Calculated properties

Task: estimate the r2SCAN meta-GGA result for an O atom (bonded to 2 In, 1 Ga and 1 Zn; 3.46 Å from the defect) at interstitial H (charge -1; as a hydroxyl; nearest metals In at 2.4 Å, In at 2.6 Å, Zn at 2.6 Å, Zn at 2.8 Å and Ga at 2.9 Å) in a-InGaZnO4 (cooling rate 270 K/ps) (remark: such values missed their lab check; a learned potential made the glass; it may ionize in a larger cell; metals trap two of the electrons, and in HSE06 such forms are almost never as stable as charge +1; includes a lasting rearrangement of the glass; the sign means little, as η is near 1).
Answer: ¹⁷O quadrupole coupling C_Q (eQV_zz/h) -3.02 MHz and quadrupolar asymmetry 0.96

Task: estimate the r2SCAN ΔSCF on r2SCAN+rVV10 geometries result for a C atom (in CH3; bonded to 3 H, and to Ge of the surface) of reacted GaMe3 (split into C2H6Ga (on Ge) and CH3 (on Ge)) on dimerized Ge(100) (2×1) with a monolayer of H, one on each dimer atom (coverage = 0.78/nm2) (remark: not checked against measurements; other products may be lower).
Answer: chemical shift ΔE_b of the C 1s core level relative to C with 3 H and one Ga as bonded neighbours in an isolated Ga(CH3)3 molecule -0.55 eV, carbon 1s initial-state core-level shift relative to C bonded to 3 H and Ga in gaseous GaMe3 1.50 eV and C 1s core-level shift, final-state (screening) term, referenced to C bound to 3 H and Ga in gaseous Ga(CH3)3 -2.05 eV

Q: What does r2SCAN meta-GGA give for a Zn atom (bonded to 4 O; 2.88 Å from the defect) at an O vacancy (charge +2; the missing O was bonded to 3 Ga; nearest metals Ga at 2.3 Å, Ga at 2.4 Å, Ga at 2.7 Å, Zn at 2.9 Å and Ga at 3.1 Å) in Ga-Zn-O in the amorphous phase (Ga:Zn at. ratio 2:1) (remark: such values missed their lab check; a learned potential made the glass; includes a lasting rearrangement of the glass)?
A: The zinc-67 quadrupolar coupling C_Q is 15.8 MHz and the quadrupolar asymmetry is 0.74.

Q: What does HISS give for H interstitial in amorphous In-Ge-O (In:Ge = 5:1) (18 sampled electron trap sites, E_F at the CBM) (remark: a learned potential made the glass; not checked against measurements)?
A: The percentage of sites whose stable charge state is +1 is 100 %.

Task: estimate the DFT-LDA result for Ca-doped polar orthorhombic (Pca2_1) HfO2 with Ca on 3.12% of cation sites, compensating vacancies on 1.56% and uncompensated vacancies on 3.12% of the O sites (unstressed, one Hf31CaO61 SQS, uniform polarization inversion, polar → tetragonal → reversed polar) (remark: the same calculation in r2SCAN+rVV10 missed its lab check; probably an upper bound; real films switch at far lower fields).
Answer: theoretical intrinsic coercivity from the steepest slope of the polarization-reversal path, forward 13.8 MV/cm and backward-switching intrinsic E_c, from the steepest gradient of the energy–polarization path 10.7 MV/cm

Task: estimate the r2SCAN meta-GGA result for interstitial Ag at the perfect screw dislocation in ZnS in F-43m (Burgers vector 1/2⟨110⟩, line along ⟨110⟩, core structure: shuffle set, in the middle of a six-membered ring, one defect per 15.2 Å of line).
Answer: nearest-neighbour distance of Ag in the bulk, charge state +1 2.56 angstrom and net charge on the silver atom from Löwdin population analysis, for the bulk defect with total charge +1 0.56 e

Q: What does RPBE give for a near-interface As dangling bond back-bonded to one Al, one Ga and one In in Al2O3/As-terminated In0.5Ga0.5As(001) (1.1 Å into the In0.5Ga0.5As from interface 1, the upper As-terminated (001) face of In0.5Ga0.5As against Al2O3, total charge 0, reaction: As-H + H′2 → As-H′ + HH′) (remark: one path at one site in one model; an end point may not be fully relaxed; not checked against measurements)?
A: The energy of the initial state with respect to a lone neutral passivated site and a free H2 molecule is 0.90 eV.

Q: What does ωB97M-V//r2SCAN+rVV10 give for the etch step (*N)3Si(NH2) + HF(g) + HF(g) → (*N)3SiF + HF(g) + NH3(g) (HF replacing NH2, with a second HF as the proton's relay) on amorphous Si3N4 with 4.3 NH2 and 4.3 NH per nm² (site with one Si atom initially bonded to four N atoms (1.73, 1.73, 1.79, 1.79 Å), 1.16 nm² surface cell) (remark: r2SCAN+rVV10 missed its lab check on barriers; a higher saddle may lie on the way; its edge-sharing tetrahedra may be unusually reactive; one patch of a glass that a learned potential made; one site of one small amorphous model; the saddle covers only a later part of the step; the saddle covers only part of the step; the surface is metastable, as it has a lower form)?
A: The energy barrier of the back reaction from the adsorbed products is 1.02 eV.

Task: estimate the rev-vdW-DF2 result for the elementary step SiCl4* → SiCl3* + Cl* on the Si termination of tetragonal WSi2(112) at 7.2 nm⁻² N precoverage (periodic surface cell of 1.24 square nanometres) (remark: the barrier may be too high, as the path starts above the reactants' lowest state; the saddle has no imaginary mode on a rigid slab; the surface itself rearranges; the layer rearranges into a higher form than its reference, and a lower one may exist).
Answer: silicon-chlorine distance in the activated complex (bond being broken) 2.13 angstrom, Bader charge on the adsorbate in the transition state (net) -0.33 e and ZPE difference between transition state and initial state -0.03 eV

Q: What does r2SCAN meta-GGA give for near-interface Si dangling bond (back bonds: 2 Si, 1 O) in SiO2 on Si(001) (1.2 Å into the Si from interface 1, total charge 0, reaction: Si-H + NH3 → Si-NH2 + H2) (remark: one path at one site in one model; not checked against measurements)?
A: The forward reaction barrier is 0.82 eV, the reverse reaction barrier is 0.94 eV and the ΔE = E_final − E_initial is -0.12 eV.

Q: What does r2SCAN meta-GGA give for an In atom (bonded to 5 O; 3.35 Å from the defect) at an O vacancy (charge 0; the missing O was bonded to 2 Ga and 1 Zn; nearest metals Ga at 1.6 Å, Zn at 1.7 Å, Ga at 2.2 Å, Ga at 2.6 Å and In at 3.3 Å) in amorphous 1:4:1 indium-gallium-zinc oxide (remark: such values missed their lab check, which had only other elements; a learned potential made the glass; the sign means little, as η is near 1)?
A: The ¹¹⁵In C_Q is 178 MHz and the quadrupolar asymmetry is 0.93.

Task: estimate the r2SCAN meta-GGA result for an excess La atom in non-crystalline GeO2 (charge state q = +2, lowest-energy site per supercell, averaged over supercells) (remark: a learned potential made the glass; an electronic state is unsure).
Answer: net Bader charge of La 2.29 e and N↑ − N↓ 1 μB

Task: estimate the binary-encounter-Bethe (BEB) theory on G0W0 levels//ωB97X-D3(BJ) result for gaseous Al(O2CH)2 (name: bis(formato)aluminium) (remark: this method missed its lab check).
Answer: maximum total electron-impact ionization cross section 12.5 Å²

Q: What does r2SCAN+rVV10 give for a wurtzite Ga0.67Sc0.33N(0001) capacitor with short-circuited Rh(111) electrodes (8 cation planes thick, zigzag-chain ordering of the rarer cation, fcc Rh adapted to the film's in-plane lattice, abrupt single-domain, at the interface that P is pointing toward) (remark: not checked against measurements)?
A: The distance between the film's outermost cation plane and the first electrode plane is 2.37 angstrom, the buckling of the interfacial electrode plane is 0.24 angstrom, the σ_Bader (electrode half next to the interface) is -2.79 e/nm², the average Bader charge per N atom in the film's outermost N layer is -1.63 e and the maximum vertical offset Δz of the film's N from its outermost cations (positive toward the electrode) is -0.51 angstrom.

Task: estimate the r2SCAN+rVV10 result for the reaction Si-Si + H2S → Si-SH + H-Si of one molecule with one Si-Si bond in non-crystalline SiC hydrogenated to 42 at.% H (cell formula Si40C44H60) (one typical site, d(Si–Si) = 2.47 Å, attacked Si bound to 3 C + 1 Si, leaving Si to 3 C + 1 Si, ∠(attacked–leaving–neighbor) = 101°, 110°, 119°) (remark: this method missed its lab check on reaction energies; the glass is a bond-switching model).
Answer: Δ_rG at 25 °C and gas partial pressures of 1 bar each 1.05 eV, Δ_rG at 400 °C and gas partial pressures of 1 bar each 1.71 eV and Δ_rG at 900 °C and gas partial pressures of 1 bar each 2.54 eV

Q: What does HSE06 hybrid DFT give for an As vacancy near the interface of pseudomorphic Al0.25Ga0.75As on GaAs(001) (5.0 Å into the Al0.25Ga0.75As from interface 1, at a site bonded to 1 Al + 3 Ga) (remark: one site in one model)?
A: The integrated spin density in charge state +1 is 0.00 μB and the shortest distance between neighbouring atoms across the vacancy, Al-Ga, charge state +1 is 3.00 angstrom.